When Sr3CaB8O16 (space group Pba2, #32) is calculated with r2SCAN, the net spin moment is 0.00 μB/atom. We ran r2SCANh on Li5Sc4TaIr4ZnSn5 (space group I-4, #82) and found that its net spin moment is 0.00 μB/atom. We ran r2SCAN+rVV10 on CrWS4 (space group P-6m2) and found that its net spin moment is 0.00 μB/atom. We ran r2SCAN+D4 on (BF3)(SOF2)(CF4)2 (space group P1, #1) and found that its net spin moment is 0.00 μB/atom. We ran r2SCAN on Mn2Ru4N (space group P-3m1, #164) and found that its net spin moment is 0.00 μB/atom. When SrBi2O4 (space group C2/m, #12) is calculated with r2SCAN, the net spin moment is 0.00 μB/atom. When WBO3 (space group C2/c) is calculated with r2SCAN, the net spin moment is 0.00 μB/atom. When DyFeB4 (space group P4/mmm, #123) is calculated with r2SCAN (remark: 4f moments left out), the net spin moment is 0.00 μB/atom. When Sc7Ti4N12 (space group P-1, #2) is calculated with PBEsol, the net spin moment is 0.00 μB/atom. We ran r2SCAN on Y2W3O12 (space group P21/c) and found that its net spin moment is 0.00 μB/atom. We ran PBEsol on TiTaRe2 (space group R-3m, #166) and found that its net spin moment is 0.00 μB/atom. We ran HSE06 on Mn6TeO12 (space group R-3) and found that its net spin moment is 0.00 μB/atom. When LuCu6Ta7O22 (space group C2, #5) is calculated with r2SCAN+U, the net spin moment is 0.00 μB/atom. When La3Rh9SiB5 (space group P-62m) is calculated with LDA, the net spin moment is 0.00 μB/atom. When Lu5YN6 (space group C2/m, #12) is calculated with r2SCAN, the net spin moment is 0.00 μB/atom. When V2B2N2(BF4)F3 (space group P-6c2, #188) is calculated with r2SCAN+U+rVV10 (remark: the magnetic order is undecided), the net spin moment is 0.00 μB/atom. When In2SnTe (space group I-42d, #122) is calculated with r2SCAN+rVV10, the net spin moment is 0.00 μB/atom. When LuHf3C4 (space group Cmmm, #65) is calculated with r2SCAN, the net spin moment is 0.00 μB/atom. When NiAs-type magnesium selenide is calculated with r2SCAN, the net spin moment is 0.00 μB/atom. When Ge2AsSe2 (space group R3m) is calculated with r2SCAN+rVV10, the net spin moment is 0.00 μB/atom. We ran r2SCAN on Na3GaV2O4 (space group R-3m) and found that its net spin moment is 0.00 μB/atom. When SbAsS3 (space group Pnma, #62) is calculated with r2SCAN+rVV10, the net spin moment is 0.00 μB/atom. We ran r2SCAN on zinc-blende scandium mononitride and found that its net spin moment is 0.00 μB/atom. When LiSr2AlSn2 (space group Ibam, #72) is calculated with PBEsol, the net spin moment is 0.00 μB/atom.